Calculated properties

Ga<sub>8</sub>P<sub>7</sub>As (R3), neutral Ga vacancy defect (Vac<sub>Ga</sub>) (site 4 of 4), 32-atom simulation cell by r2SCAN → mean outward shift of the defect site's first shell of neighbours 0.060 Å, largest shift of a host atom 0.477 Å
HfZrTi<sub>4</sub>N<sub>6</sub> (P3m1), neutral N vacancy defect (Vac<sub>N</sub>) (site 5 of 6), 48-atom simulation cell by r2SCAN → mean outward shift of the defect site's first shell of neighbours 0.077 Å, largest shift of a host atom 0.078 Å
In<sub>2</sub>Al<sub>3</sub>P<sub>5</sub> (I-4m2), neutral P vacancy defect (Vac<sub>P</sub>) (next to 2 Al and 2 In), 30-atom simulation cell by r2SCAN → mean outward shift of the defect site's first shell of neighbours -0.202 Å, largest shift of a host atom 0.492 Å
MnFe<sub>4</sub>Co (P3m1), neutral Mn antisite on the Co site (Mn<sub>Co</sub>), 54-atom simulation cell by r2SCAN → mean outward shift of the defect site's first shell of neighbours -0.009 Å, largest shift of a host atom 0.012 Å
CaPtAuAl<sub>2</sub> (P4/nmm), neutral Al vacancy defect (Vac<sub>Al</sub>) (5-fold site), 30-atom simulation cell by r2SCAN → mean outward shift of the defect site's first shell of neighbours -0.066 Å, largest shift of a host atom 0.144 Å
Ti<sub>4</sub>TaV<sub>3</sub>C<sub>4</sub> (R3m), neutral C vacancy defect (Va<sub>C</sub>) (next to 3 Ti and 3 V), 24-atom simulation cell by r2SCAN → mean outward shift of the defect site's first shell of neighbours 0.033 Å, largest shift of a host atom 0.104 Å
TiCuGeSi (P4/nmm), neutral Si vacancy defect (Vac<sub>Si</sub>), 32-atom simulation cell by r2SCAN → mean outward shift of the defect site's first shell of neighbours 0.028 Å, largest shift of a host atom 0.077 Å
SrCaCu<sub>2</sub>As<sub>2</sub> (P-3m1), neutral Cu vacancy defect (Vac<sub>Cu</sub>), 24-atom simulation cell by r2SCAN → mean outward shift of the defect site's first shell of neighbours 0.013 Å, largest shift of a host atom 0.086 Å
Y<sub>2</sub>Pd<sub>3</sub>Ga<sub>4</sub>Al (P-4m2), neutral Ga vacancy defect (Vac<sub>Ga</sub>) (site 1 of 3), 30-atom simulation cell by r2SCAN → mean outward shift of the defect site's first shell of neighbours -0.197 Å, largest shift of a host atom 0.463 Å
Mg<sub>14</sub>Ge<sub>5</sub>O<sub>24</sub> (Pbam), neutral Mg vacancy defect (Vac<sub>Mg</sub>) (site 6 of 6), 86-atom simulation cell by r2SCAN → mean outward shift of the defect site's first shell of neighbours 0.141 Å, largest shift of a host atom 0.259 Å
Ga<sub>4</sub>PAsSb<sub>2</sub> (Amm2), neutral Ga vacancy defect (Vac<sub>Ga</sub>) (next to 1 As, 1 P and 2 Sb), 32-atom simulation cell by r2SCAN → mean outward shift of the defect site's first shell of neighbours -0.211 Å, largest shift of a host atom 0.365 Å
BaSrAgSb (F-43m), neutral Sr-on-Sb antisite, 32-atom cell by r2SCAN → mean outward shift of the defect site's first shell of neighbours 0.227 Å, largest shift of a host atom 0.501 Å
MnRh<sub>5</sub>Cu<sub>2</sub> (I4/mmm), neutral Rh antisite on the Mn site (Rh<sub>Mn</sub>), 32-atom simulation cell by r2SCAN → mean outward shift of the defect site's first shell of neighbours 0.000 Å, largest shift of a host atom 0.014 Å
La<sub>2</sub>Zn<sub>2</sub>Al<sub>3</sub> (P2<sub>1</sub>/m), neutral Al vacancy defect (Vac<sub>Al</sub>) (9-fold site), 28-atom simulation cell by r2SCAN → mean outward shift of the defect site's first shell of neighbours 0.074 Å, largest shift of a host atom 0.401 Å
Nb<sub>2</sub>Rh<sub>3</sub>Zn (P4/mmm), neutral Nb vacancy defect (Vac<sub>Nb</sub>), 24-atom simulation cell by r2SCAN → mean outward shift of the defect site's first shell of neighbours -0.096 Å, largest shift of a host atom 0.257 Å
HfTi<sub>4</sub>NbN<sub>6</sub> (Pm), neutral N vacancy defect (Vac<sub>N</sub>) (next to 1 Hf and 5 Ti), 24-atom simulation cell by r2SCAN → mean outward shift of the defect site's first shell of neighbours 0.056 Å, largest shift of a host atom 0.108 Å